Computed values

Formula & Space group & System & Method & Remark & Result & experiment \\
\hline
tin molybdenum telluride SnMoTe$_4$ & P2/m, No. 10 & - & LDA & - & D(E) averaged from about 0.2 eV below to about 0.2 eV above E$_F$ 0.671 states/eV per atom & - \\
BaNiF$_4$ (barium nickel fluoride) & Cmc2$_1$, No. 36 & -1.5% uniaxial strain along [100] & GGA-PBEsol & doubtful & m$_e$* 1.67 mₑ & - \\
Fe-Ni compound Fe$_3$Ni$_2$ & P4/mmm, No. 123 & - & WC & - & D(E) averaged from about 0.2 eV below to about 0.2 eV above E$_F$ 0.709 states/eV per atom; spin polarization around the Fermi energy -31.86 %; largest local magnetic moment (spin contribution) 2.633 Bohr magnetons & Fe0.6Ni0.4 (alloy, Fm-3m): ordered moment 2.44 μB (polycrystal, for Fe, 298 K, disordered, neutron scattering) \\
InGa$_7$Te$_3$Se$_5$ & P3m1, No. 156 & +2.25% shear strain between [11-20] and [0001] & PBE0@PBE & - & calculated minimum direct energy gap 1.443 eV & - \\
V$_2$O$_5$ (vanadium pentoxide) & - & 2D sheet, +2.4% uniaxial strain along a shortest lattice vector, other dimensions held & GGA-PBE & - & E$_{vac}$ − E$_{VBM}$ 8.71 eV & - \\
sodium lithium lanthanum selenide NaLiLa$_2$Se$_4$ & P4/mmm, No. 123 & - & LDA & - & calculated minimum direct energy gap 0.575 eV & - \\
magnesium nickel oxide MgNi$_2$O$_3$ & P$\bar{3}$m1, No. 164 & -1% biaxial strain in the (0001) plane & PET-OMat-S (machine-learned potential) & without LO-TO splitting & maximum zone-center phonon frequency (no LO-TO splitting) 581 1/cm & - \\
ordered Sn$_{0.25}$Si$_{0.25}$Ge$_{0.5}$ & I$\bar{4}$2d, No. 122 & -1% biaxial strain in the (001) plane & PET-MAD-S 1.6 (machine-learned potential) & - & V/N 24.5 Å3/atom & - \\
Mo$_3$SnS$_5$Se$_3$ & P3m1, No. 156 & -3% uniaxial strain along [11-20] & PBE+D3(BJ) & - & V/N 18.9 Å3/atom & - \\
ScInN2 & P3m1 & - & revPBE+D3(BJ)-ATM & - & V/N 14.9 Å3/atom & - \\
ZrTi7Si8 & Amm2 & - & GGA-PBE & - & D(E) averaged from about 0.4 eV below to about 0.4 eV above E$_F$ 0.587 states/eV per atom & - \\
In$_2$Al$_2$N$_3$P & Pmm2, No. 25 & +2.25% biaxial strain in the (001) plane, other dimensions held & LDA & - & D(E) averaged from about 0.2 eV below to about 0.2 eV above E$_F$ 0.076 states/eV per atom & - \\
strontium lead hafnium oxide SrPbHf$_2$O$_6$ & P4/mmm, No. 123 & - & MACE-MPA-0 (machine-learned potential) & - & bulk modulus 168 GPa & - \\
ordered Hf$_{0.5}$Ti$_{0.5}$O$_2$ & I4$_1$/amd, No. 141 & - & GGA-PBE & - & V/N 12.3 Å3/atom & - \\
lead cadmium iodide PbCd$_2$I$_6$ & R3m, No. 160 & - & r²SCAN+D3(BJ) & - & directionally averaged hole effective mass (harmonic mean) 1.251 mₑ & - \\
calcium iron lead oxide Ca$_2$Fe$_2$PbO$_7$ & Cmc2$_1$, No. 36 & - & PBE+U & - & largest local magnetic moment (spin contribution) 4.210 Bohr magnetons & - \\